{"formula": "WMoSe4", "sg": "P-6m2", "case": "Bi substituting for Se (next to 3 W), 1 in 16", "xc": "PBEsol", "remark": "doubtful", "total spin magnetic moment of the cell [μ_B]": 0.000, "maximum local spin moment [μ_B]": 0.000}
{"formula": "ordered Sn0.25Si0.75C", "sg": "No. 156", "case": "neutral V_Sn center, 32-atom cell", "xc": "LDA", "remark": "doubtful: the moment doesn't fit the electron count, so bands are partly filled on this k-mesh", "total spin magnetic moment of the cell [μ_B]": 0.792, "maximum local spin moment [μ_B]": 0.187}
{"formula": "TiZr2HfO8", "sg": "No. 6", "case": "Bi_Ti center, 1 in 4", "xc": "HSE06", "remark": "doubtful", "total spin magnetic moment of the cell [μ_B]": 1}
{"formula": "double perovskite InAgCs2F6", "case": "O_F center, 16.7% O", "xc": "LDA", "total spin magnetic moment of the cell [μ_B]": 0.913, "maximum local spin moment [μ_B]": 0.353}
{"formula": "GeSi3O8", "sg": "C2", "case": "B substituting for Si (site 2 of 2), 1 in 6", "xc": "PBEsol", "total spin magnetic moment of the cell [μ_B]": 1, "maximum local spin moment [μ_B]": 0.200}
{"formula": "GaAl3N4", "sg": "P-43m", "case": "O substituting for N, 1 in 16", "xc": "PBE+D3(BJ)", "remark": "doubtful", "total spin magnetic moment of the cell [μ_B]": 0.091, "maximum local spin moment [μ_B]": 0.010}
{"formula": "orthorhombic silicon diselenide", "sg": "No. 72", "case": "Al_Si center, under +1% of biaxial strain in the (100) plane, 8.33% Al", "xc": "LDA", "remark": "doubtful: the moment doesn't fit the electron count, so bands are partly filled on this k-mesh", "total spin magnetic moment of the cell [μ_B]": 0.690, "maximum local spin moment [μ_B]": 0.039}
{"formula": "hexagonal CsMgCl3", "sg": "P63/mmc", "case": "neutral Cu interstitial, 30-atom cell", "xc": "PBE", "total spin magnetic moment of the cell [μ_B]": 1, "maximum local spin moment [μ_B]": 0.267}
{"formula": "Ge5Si", "sg": "No. 146", "case": "neutral Ge_i center, 24-atom cell", "xc": "PBE", "remark": "doubtful: the moment doesn't fit the electron count, so bands are partly filled on this k-mesh", "total spin magnetic moment of the cell [μ_B]": 0.696, "maximum local spin moment [μ_B]": 0.056}
{"formula": "CoSr2LiN2", "sg": "No. 136", "case": "Ca_Li center, 1 in 4", "xc": "AM05+U", "remark": "doubtful: the moment doesn't fit the electron count, so bands are partly filled on this k-mesh", "total spin magnetic moment of the cell [μ_B]": 7.873, "maximum local spin moment [μ_B]": 1.889}
{"formula": "ReO3-type tungsten(VI) oxide", "case": "neutral V_W center, 32-atom cell", "xc": "PBEsol", "total spin magnetic moment of the cell [μ_B]": 6, "maximum local spin moment [μ_B]": 0.798}
{"formula": "SnHfS4", "sg": "No. 156", "case": "Sb_Sn center, 25% Sb", "xc": "r²SCAN", "remark": "doubtful", "total spin magnetic moment of the cell [μ_B]": 0.095, "maximum local spin moment [μ_B]": 0.016}